Calculated properties

Cd$_{3}$SSe$_{2}$ [P$\bar{3}$m1]
functional: optB88-vdW
remark: doubtful
electronic density of states near the Fermi level (within about 0.2 eV): 0.131 states/eV per atom

(001) AgCu$_{6}$ surface [C2/m], d$_{slab}$ = 5.7 Å
functional: DFT (LDA)
electronic density of states near the Fermi level (within about 0.2 eV): 0.311 states/eV per atom

Zr2Si [I4/mcm], (101) surface, 4.1 Å film
functional: DFT (PBEsol)
electronic density of states near the Fermi level (within about 0.2 eV): 1.057 states/eV per atom

(001) Ta$_{2}$WSi$_{6}$ surface [C222], d$_{slab}$ = 6.5 Å
functional: DFT (PBE)
electronic density of states near the Fermi level (within about 0.2 eV): 0.775 states/eV per atom

Zr$_{3}$Si$_{2}$, slab cut parallel to the (100) plane, t ≈ 11 Å, outermost Si atoms replaced with C
functional: DFT (LDA)
electronic density of states near the Fermi level (within about 0.2 eV): 0.731 states/eV per atom

orthorhombic nickel germanide [Pnma]
functional: DFT (PBEsol)
electronic density of states near the Fermi level (within about 0.2 eV): 0.289 states/eV per atom

Cr$_{2}$Al, slab cut parallel to the (110) plane, t ≈ 8 Å, outermost Al atoms replaced with Mg
functional: DFT (LDA)
electronic density of states near the Fermi level (within about 0.2 eV): 1.150 states/eV per atom

lautite (CuAsS) [Pnma], (001) surface, 10.7 Å film
functional: DFT (r2SCAN)
electronic density of states near the Fermi level (within about 0.2 eV): 0.419 states/eV per atom

In$_{2}$GaSeS$_{3}$ [P3m1]
functional: rev-vdW-DF2
electronic density of states near the Fermi level (within about 0.2 eV): 0.432 states/eV per atom

(101) Ca$_{3}$Cu$_{2}$O$_{4}$Cl$_{2}$ surface [I4/mmm], d$_{slab}$ = 11.5 Å
functional: DFT (PBEsol)
remark: doubtful
electronic density of states near the Fermi level (within about 0.2 eV): 0.226 states/eV per atom

(110) Li$_{3}$Cd surface [Fm$\bar{3}$m], d$_{slab}$ = 9.3 Å
functional: PBEsol+D3
electronic density of states near the Fermi level (within about 0.2 eV): 0.556 states/eV per atom

ZrSeTe [P3m1], two-dimensional (2D) nanosheet, 4-layer stack
functional: DFT (PBE)
electronic density of states near the Fermi level (within about 0.2 eV): 0.246 states/eV per atom

indium (In), slab cut parallel to the (001) plane, t ≈ 9 Å, outermost In atoms replaced with Au
functional: DFT (PBEsol)
remark: doubtful
electronic density of states near the Fermi level (within about 0.2 eV): 0.332 states/eV per atom

(11$\bar{2}$0) AlB2-type ThAl$_{2}$ surface, d$_{slab}$ = 8.8 Å
functional: DFT (r2SCAN)
electronic density of states near the Fermi level (within about 0.2 eV): 0.760 states/eV per atom

(11$\bar{2}$0) GeSi$_{4}$C surface [P3m1], d$_{slab}$ = 5.4 Å
functional: DFT (LDA)
electronic density of states near the Fermi level (within about 0.2 eV): 0.192 states/eV per atom

(0001) ordered Sn$_{0.5}$Ge$_{0.5}$ surface [R$\bar{3}$m], 7.2 Å thick hydrogen-passivated film
functional: DFT (PBEsol)
electronic density of states near the Fermi level (within about 0.2 eV): 0.025 states/eV per atom

(110) SrAg$_{2}$ surface [Imma], d$_{slab}$ = 4.1 Å
functional: DFT (PBE)
electronic density of states near the Fermi level (within about 0.2 eV): 0.344 states/eV per atom

PdNiGeSi, (100) film, about 8 Å thick (on the ordered crystal's own axes), with Pt for the outermost Ge
functional: optB88-vdW
electronic density of states near the Fermi level (within about 0.2 eV): 0.542 states/eV per atom

titanium aluminide (TiAl) [P$\bar{6}$m2], (11$\bar{2}$0)-oriented surface, d$_{slab}$ = 4.3 Å
functional: DFT (PBE)
electronic density of states near the Fermi level (within about 0.2 eV): 1.150 states/eV per atom

(001) Ta$_{2}$TiGe$_{2}$Si$_{4}$ surface [C222], d$_{slab}$ = 20.1 Å
functional: DFT (PBE)
electronic density of states near the Fermi level (within about 0.2 eV): 0.485 states/eV per atom

Ti2AlSi3 [Amm2], (010) surface, 3.6 Å film
functional: DFT (PBEsol)
electronic density of states near the Fermi level (within about 0.2 eV): 1.004 states/eV per atom

CaInAl$_{2}$As [P3m1]
functional: revPBE
electronic density of states near the Fermi level (within about 0.2 eV): 0.387 states/eV per atom

nickel (Ni), slab cut parallel to the (110) plane, ~7 Å thick
functional: DFT (PBEsol)
electronic density of states near the Fermi level (within about 0.2 eV): 1.776 states/eV per atom
spin polarization near E$_{F}$: -83.68 %
maximum local spin moment: 0.799 μ_B

titanium monosilicide (TiSi) [Cmmm], (010)-oriented surface, d$_{slab}$ = 4.1 Å
functional: DFT (PBEsol)
electronic density of states near the Fermi level (within about 0.2 eV): 0.548 states/eV per atom

(010) TiNiGe$_{2}$ surface [Pmn2$_{1}$], d$_{slab}$ = 11.5 Å
functional: DFT (LDA)
electronic density of states near the Fermi level (within about 0.2 eV): 0.587 states/eV per atom

(100) ordered PtGe$_{0.5}$Si$_{0.5}$ surface [Pmn2$_{1}$], d$_{slab}$ = 7.3 Å
functional: optB88-vdW
electronic density of states near the Fermi level (within about 0.2 eV): 0.435 states/eV per atom

TaNbAsP [Imm2], (010) surface, 6.8 Å film
functional: DFT (PBEsol)
electronic density of states near the Fermi level (within about 0.2 eV): 0.597 states/eV per atom

(10$\bar{1}$0) ZnNiTe$_{2}$ surface [P$\bar{3}$m1], d$_{slab}$ = 14.6 Å
functional: DFT (PBE)
electronic density of states near the Fermi level (within about 0.2 eV): 0.587 states/eV per atom

(100) epsilon-AuSn$_{2}$ surface, d$_{slab}$ = 3.5 Å
functional: DFT (PBE)
electronic density of states near the Fermi level (within about 0.2 eV): 0.457 states/eV per atom

TiAu, slab cut parallel to the (110) plane, t ≈ 7 Å, outermost Au atoms replaced with Pt
functional: DFT (PBEsol)
electronic density of states near the Fermi level (within about 0.2 eV): 1.166 states/eV per atom
spin polarization near E$_{F}$: 12.94 %
maximum local spin moment: 0.364 μ_B

(110) CsCl-type nickel monoaluminide surface, d$_{slab}$ = 6.1 Å
functional: revPBE
electronic density of states near the Fermi level (within about 0.2 eV): 0.554 states/eV per atom

B20 MnSi [P213]
functional: r2SCAN+rVV10
electronic density of states near the Fermi level (within about 0.2 eV): 0.425 states/eV per atom
spin polarization near E$_{F}$: 6.23 %
maximum local spin moment: 2.154 μ_B
measured: ordered moment 0.4 μB (B20, for Mn, approximate, helical ordered state)